Calculated properties

Crystal  Symmetry  Case  Functional  Remark  Result
reaction iPr-amd* → CH3CH(CH2)NC(CH3)NCH(CH3)CH3* + H* on Ni/Si-terminated NiSi(010) (axes b < a < c)  -  iPr-amd: N,N'-diisopropylacetamidinate  RPBE//rev-vdW-DF2  may include a sideways shift of the top layer, which this method favours  forward activation barrier from the adsorbed reactant 1.13 eV
ordered Mg0.25Zn0.75Se  P-43m, no. 215  Ru_{Zn} center, ordered alloy  HSE06  less sure for a partly filled d or f shell; the host's gap may be too narrow  double donor level (+2/+1) above Ev 0.41 eV; double donor level (+2/+1) below Ec 2.23 eV; donor level (+1/0) above Ev 0.83 eV; donor level (+1/0) below Ec 1.81 eV; acceptor level (0/-1) above Ev 2.06 eV; acceptor level (0/-1) below Ec 0.58 eV
a-SiOₓ (x = 1.5, Si44O66 model)  -  reaction Si-O + H2 → Si-H + H-O of one molecule with one Si-O bond, attack on Si bonded to 3 O and 1 Si, at one 1.66 Å bond chosen for a low-energy TS, the leaving O linking 2 Si at 121°  r2SCAN+rVV10  this method missed its lab check on reaction energies; the glass is a bond-switching model  reaction free energy (25 °C, 1 bar of each gas) 1.73 eV; reaction free energy (400 °C, 1 bar of each gas) 2.18 eV; reaction free energy (900 °C, 1 bar of each gas) 2.78 eV
clean (111) surface of platinum  -  Cl atom (bonded to 3 Pt of the surface) of the adsorbed product of the step BCl3 → BCl2* + Cl*, at a coverage of 0.94/nm²  PBEsol ΔSCF on r2SCAN+rVV10 geometries  its lab check passed, but had no case like this; the program warned about the relaxation's electronic state; the product may have lower forms  BE(Cl 2p3/2) relative to the Fermi edge with single-line experimental calibration 198.60 eV
gas-phase dissociation MoCpMe2 → MoCpMe + CH3  -  -  CCSD(T)//ωB97X-D3(BJ)  not checked against measurements; a ground state's spin is unsure  bond dissociation energy at 0 K 2.29 eV
ordered Hf0.5Zr0.5O2  Pc, no. 7  Mg_{Hf}–v_{O} center, ordered phase of the alloy, minimum-energy defect configuration at each q  DD-r2SCAN  the supercell may bias an open shell's anisotropy; a doubtful electronic state; not checked against measurements  ∂E^f/∂ε_biax, (001) plane, tensile ε > 0, q = -1, EF = VBM 29 meV/%; linear coefficient of E_f(ε) for uniaxial stress in the [100] direction, ε > 0 in tension, charge state -1, εF at the VBM 44 meV/%
the gas-phase ligand exchange NbH3F2 + SiH4 → NbH4F + SiH3F  -  -  transition-state theory with Eckart tunneling on ωB97M-V//ωB97X-D3(BJ)  not checked against measurements  log10 of the ratio of reaction rate to collision rate at 100 °C in the high-pressure limit -17.1; log10 of the ratio of reaction rate to collision rate at 200 °C in the high-pressure limit -14.4; log10 of the ratio of reaction rate to collision rate at 300 °C in the high-pressure limit -12.6; log10 of the ratio of reaction rate to collision rate at 400 °C in the high-pressure limit -11.4
breaking of the Ga-N bond in a cluster model of GaN, Ga(NH2)2(NH3)-NHGa(NH2)2(NH3), on reaction with H3PO4 in the aqueous phase  -  3 added explicit waters, c(etchant) = 1 mol/L, via initial addition of the new group to the metal  LC-ωPBE-D3(BJ)/SMD//B3LYP-D4  this method missed its lab check; the metal has fewer neighbors than in many solids, so may react far more easily than its film; the metal may hold too few waters; ωB97M-V's barriers on metals are below measured ones; forms with a further bridge, which can be much lower, were left out  activation free energy at 25 °C (largest rise from the reactants or any earlier minimum) 41.6 kJ mol⁻¹; common logarithm of the transition-state theory (TST) rate per bond per second in 1 molar etchant at 25 °C 5.5
uncovered amorphous InGaZnO4 surface  -  one impact of a neutral 25 eV Ar atom, incident along the surface normal, impact point 0.1 Å from the centre of the widest gap among the topmost atoms, path 1.13 Å from O at 1.8 Å below the top and 1.83 Å from Zn at 2.4 Å below the top, substrate at 0 K, snapshot at maximum force on the projectile  PBEsol on r2SCAN geometries  not checked against measurements; one trajectory, not a mean; a learned potential made the glass  P.E. w.r.t. the resting slab and a non-interacting projectile 12.87 eV
the reaction Al(N(CH3)2)2I* → Al(N(CH3)2)I* + N(CH3)2* on Al/Cu-terminated θ-CuAl2(101)  -  -  RPBE//rev-vdW-DF2  -  forward activation barrier from the adsorbed reactant 0.52 eV; apparent activation energy relative to the gas-phase reactant -0.38 eV
the aqueous cleavage of the Si-Si bond of SiH2(OH)-SiH3 (a cluster model of silicon) by acid hydrolysis with H3O⁺  -  3 further explicit waters, etchant at 1 mol/L, an alternative to the lowest path found, associative path  r2SCAN-D4/SMD//B3LYP-D4  this method missed its lab check; probably too high, as the hydronium must stay beside the bond  activation free energy at 25 °C (largest rise from the reactants or any earlier minimum) 151.6 kJ mol⁻¹
single Pd atom adsorbed at a close-packed step of V(110)  -  -  GGA-PBEsol  the same calculation in r2SCAN+rVV10 missed its lab check on metal adatoms  Ead at the lower side of the step edge (isolated-atom reference, negative = stable) -5.651 eV